First-principles data

Mg2Si5N8 [Cc] by r2SCAN meta-GGA => mean LO phonon frequency ω_LO 79 meV
rock salt ScN by r2SCAN meta-GGA => mean LO phonon frequency ω_LO 81 meV
Li₃As [P6₃/mmc] by r2SCAN meta-GGA => mean LO phonon frequency ω_LO 41 meV
Zn₅Se₄S [P3m1] by r2SCAN meta-GGA => mean LO phonon frequency ω_LO 33 meV
Pr₃Si₆N₁₁ [P4bm] by r2SCAN meta-GGA => mean LO phonon frequency ω_LO 70 meV
AgMgGaSe₃ [Cm] by r²SCAN+rVV10 and r²SCAN => mean LO phonon frequency ω_LO 31 meV
NaHoSe₂ [R-3m] by r²SCAN+rVV10 and r²SCAN => mean LO phonon frequency ω_LO 27 meV
MgCN₂ [P6₃/mmc] by r2SCAN meta-GGA => mean LO phonon frequency ω_LO 72 meV
B2 BaSe by r²SCAN+rVV10 and r²SCAN => mean LO phonon frequency ω_LO 21 meV
Ba₂Cu₂ThS₅ [C2/m] by r2SCAN meta-GGA => mean LO phonon frequency ω_LO 28 meV
Ca₃MgO₄ [Cmmm] by r2SCAN meta-GGA => mean LO phonon frequency ω_LO 68 meV
Sr₂ScGaS₅ [Cmc2₁] by r2SCAN meta-GGA => mean LO phonon frequency ω_LO 34 meV
BiAlO₃ [Pcca] by r2SCAN meta-GGA => mean LO phonon frequency ω_LO 46 meV
FeTa₂S₆ [Cm] by r²SCAN+rVV10 and r²SCAN => mean LO phonon frequency ω_LO 28 meV
NaCdSbS3 [C2/c] by r2SCAN meta-GGA => mean LO phonon frequency ω_LO 28 meV
Zr₂TiPd₄Sb₄ [I-42m] by r2SCAN meta-GGA => mean LO phonon frequency ω_LO 27 meV